Calculated properties

1. orthorhombic Sr3Al2Si2 in #71: r2SCAN meta-GGA ΔHf -0.49 eV atom⁻¹
2. orthorhombic Al4Co4Ni4CuAg3 in #71: GGA-PBEsol ΔHf -0.12 eV atom⁻¹
3. orthorhombic CaMgIn in #62: r²SCAN+SOC ΔHf -0.42 eV atom⁻¹
4. trigonal KLiPdCl6 in #149: r2SCAN meta-GGA ΔHf -1.28 eV atom⁻¹
5. monoclinic Rh2CoRu5Ni4 in #8: GGA-PBEsol (remark: doubtful: it relaxed to a cell whose proportions differ from the given one's by over 8%) ΔHf 0.12 eV atom⁻¹
6. MoIr5 in C2/m: N12 (remark: doubtful: it includes the strain energy of another functional's geometry) ΔHf -0.19 eV atom⁻¹
7. Ca4YIn5 in P4/mmm: SOGGA (remark: doubtful: it includes the strain energy of another functional's geometry) ΔHf -0.49 eV atom⁻¹
8. orthorhombic ordered Sn0.25Si0.25Ge0.5C in #24: HSE06 hybrid DFT ΔHf 0.34 eV atom⁻¹
9. orthorhombic Sc2Cu2Sn in #65: r²SCAN+SOC ΔHf -0.46 eV atom⁻¹
10. Ti5Se2S2 in C2/m: r2SCAN meta-GGA ΔHf -1.31 eV atom⁻¹
11. orthorhombic ordered LaAl0.5Ga0.5 in #63: DFT-LDA (remark: doubtful: it includes the strain energy of another functional's geometry) ΔHf -0.51 eV atom⁻¹
12. monoclinic MoVSe4 in #6, two-dimensional crystal, 1 layer: PET-OMAD-S (machine-learned potential) (remark: doubtful: it includes the strain energy of another functional's geometry) ΔHf -0.72 eV atom⁻¹